| Crystal | Space group | Case | experiment | Method | Result |
|---|---|---|---|---|---|
| orthorhombic POF | Pna21 | - | - | r²SCAN+D3(BJ) | ρ_calc 2.251 g cm⁻³; nearest-neighbor distance averaged over all atoms 1.593 Å; lattice constant a 4.995 Å; lattice parameter c 4.266 Å; mean distance between the phosphorus site and the 3 closest atoms 1.619 Å |
| orthorhombic silver gold tin antimonide (AgAu3SnSb) | Pmm2 | - | - | DFT-r2SCAN | ρ_calc 12.61 g cm⁻³; nearest-neighbor distance averaged over all atoms 2.804 Å; mean interatomic distance between silver and its 9 nearest neighbouring atoms 2.959 Å; mean interatomic distance between gold and its 9 nearest neighbouring atoms 2.938 Å |
| Ga7NP3As3 | R3m | - | - | DFT-r2SCAN | ρ_calc 4.862 g cm⁻³; nearest-neighbor distance averaged over all atoms 2.299 Å; lattice constant a 3.842 Å; lattice parameter c 65.71 Å; average distance from the Ga site to its first coordination shell 2.352 Å |
| Hg5SSe4 | I4/mmm | - | - | DFT-PBEsol | ρ_calc 10.06 g cm⁻³; nearest-neighbor distance averaged over all atoms 2.770 Å; lattice constant a 3.973 Å; lattice parameter c 28.24 Å; mean distance between the mercury site and the 6 closest atoms 2.814 Å |
| orthorhombic intermetallic Zr2TiPd3Zn6 | Imm2 | - | - | DFT-r2SCAN | ρ_calc 8.386 g cm⁻³; nearest-neighbor distance averaged over all atoms 2.656 Å; lattice constant a 4.433 Å; b-axis length 13.32 Å; lattice parameter c 6.319 Å; mean interatomic distance between titanium and its 8 nearest neighbouring atoms 2.622 Å |
| trigonal barium aluminum tin oxide (BaAl2SnO6) | P-3m1 | - | - | r²SCAN+D3(BJ) | ρ_calc 5.333 g cm⁻³; nearest-neighbor distance averaged over all atoms 1.933 Å; lattice constant a 3.530 Å; lattice parameter c 11.71 Å; mean distance between the barium site and the 6 closest atoms 2.587 Å |
| tetragonal K2ScBO4 | I-4 | - | - | DFT-r2SCAN | ρ_calc 2.933 g cm⁻³; nearest-neighbor distance averaged over all atoms 1.877 Å; lattice constant a 5.430 Å; lattice parameter c 7.602 Å; mean distance between the potassium site and the 4 closest atoms 2.802 Å |
| In3As2S | P-3m1 | - | - | DFT-PBEsol | ρ_calc 6.580 g cm⁻³; nearest-neighbor distance averaged over all atoms 2.787 Å; lattice constant a 3.984 Å; lattice parameter c 9.664 Å; mean distance between the indium site and the 6 closest atoms 2.808 Å |
| RbBaSrO6Br | R3m | - | - | DFT-r2SCAN | ρ_calc 4.706 g cm⁻³; nearest-neighbor distance averaged over all atoms 2.059 Å; lattice constant a 5.903 Å; lattice parameter c 17.06 Å |
| monoclinic intermetallic NiCu3Ag | Cm | - | - | DFT-r2SCAN | ρ_calc 9.590 g cm⁻³; nearest-neighbor distance averaged over all atoms 2.515 Å; lattice constant a 8.191 Å; b-axis length 3.662 Å; lattice parameter c 5.806 Å; angle between the a and c axes of the conventional cell 134.7 deg |
| Mn6FeCoNi4 | I4/mmm | - | - | DFT-PBEsol | ρ_calc 8.169 g cm⁻³; nearest-neighbor distance averaged over all atoms 2.457 Å; lattice constant a 4.040 Å; lattice parameter c 16.91 Å; mean interatomic distance between iron and its 8 nearest neighbouring atoms 2.441 Å; mean interatomic distance between cobalt and its 8 nearest neighbouring atoms 2.441 Å |
| monoclinic Ti3Ge5As | C2 | - | - | DFT-r2SCAN | ρ_calc 6.803 g cm⁻³; nearest-neighbor distance averaged over all atoms 2.636 Å; lattice constant a 4.923 Å; b-axis length 8.538 Å; lattice parameter c 6.756 Å; angle between the a and c axes of the conventional cell 90.39 deg |
| cubic intermetallic LiZrPtTl | F-43m | - | - | DFT-r2SCAN | ρ_calc 11.76 g cm⁻³; nearest-neighbor distance averaged over all atoms 2.837 Å; lattice constant a 6.551 Å; mean distance between the thallium site and the 8 closest atoms 2.837 Å |
| SrLaPd2P2 | P-3m1 | - | - | DFT-r2SCAN | ρ_calc 6.422 g cm⁻³; nearest-neighbor distance averaged over all atoms 2.688 Å; lattice constant a 4.211 Å; lattice parameter c 8.440 Å; mean distance between the palladium site and the 3 closest atoms 2.432 Å |
| hexagonal intermetallic Ta3Ir2In3 | P-62m | - | - | DFT-r2SCAN | ρ_calc 14.47 g cm⁻³; nearest-neighbor distance averaged over all atoms 2.813 Å; lattice constant a 7.606 Å; lattice parameter c 2.914 Å; mean distance between the tantalum site and the 12 closest atoms 2.925 Å |
| CAl4Cl6O | R3m | - | - | r²SCAN+D3(BJ) | ρ_calc 1.844 g cm⁻³; nearest-neighbor distance averaged over all atoms 1.946 Å; lattice constant a 12.45 Å; lattice parameter c 7.016 Å; average distance from the Al site to its first coordination shell 2.237 Å |
| Ca4LaYSe6 | C2/m | - | - | DFT-r2SCAN | ρ_calc 4.584 g cm⁻³; nearest-neighbor distance averaged over all atoms 2.943 Å; lattice constant a 21.91 Å; b-axis length 4.170 Å; lattice parameter c 7.238 Å; angle between the a and c axes of the conventional cell 109.2 deg |
| Ca4Se3Te | I4/mmm | - | - | DFT-r2SCAN | ρ_calc 3.921 g cm⁻³; nearest-neighbor distance averaged over all atoms 2.981 Å; lattice constant a 6.065 Å; lattice parameter c 12.08 Å; mean distance between the calcium site and the 6 closest atoms 3.029 Å |
| tetragonal Al5P2AsN2 | I-4m2 | - | - | DFT-HSE06 | ρ_calc 3.111 g cm⁻³; nearest-neighbor distance averaged over all atoms 2.159 Å; lattice constant a 3.631 Å; lattice parameter c 24.27 Å; mean distance between the nitrogen site and the 4 closest atoms 1.993 Å |
| B1 indium monoarsenide | - | -2% biaxial strain parallel to (001) | unstrained InAs (F-43m): density 5.68 g/cm³ (300 K) | DFT-r2SCAN | ρ_calc 7.096 g cm⁻³; nearest-neighbor distance averaged over all atoms 2.785 Å; shortest As–X distance (X in the first shell) 2.785 Å; longest As–neighbour distance in the first coordination sphere 2.863 Å; strain along the (001) plane normal 0.749 % |
| monoclinic calcium cadmium zinc oxide (Ca2Cd3ZnO6) | C2 | - | - | DFT-PBEsol | ρ_calc 4.186 g cm⁻³; nearest-neighbor distance averaged over all atoms 2.096 Å; lattice constant a 8.768 Å; b-axis length 8.614 Å; lattice parameter c 6.080 Å; angle between the a and c axes of the conventional cell 90.71 deg |
| cubic intermetallic Nb6NiGa | Pm-3 | - | - | DFT-r2SCAN | ρ_calc 8.520 g cm⁻³; nearest-neighbor distance averaged over all atoms 2.581 Å; lattice constant a 5.113 Å; mean distance between the nickel site and the 12 closest atoms 2.843 Å |
| MgCdO2 | I-42d | - | - | DFT-r2SCAN | ρ_calc 5.061 g cm⁻³; nearest-neighbor distance averaged over all atoms 2.028 Å; lattice constant a 4.856 Å; lattice parameter c 9.390 Å; minimum distance from Cd to any other atom 2.202 Å |
| monoclinic Ca4Mg2Sb3As | Cm | - | - | DFT-r2SCAN | ρ_calc 3.689 g cm⁻³; nearest-neighbor distance averaged over all atoms 2.882 Å; lattice constant a 16.93 Å; b-axis length 4.513 Å; lattice parameter c 7.645 Å; angle between the a and c axes of the conventional cell 90.31 deg |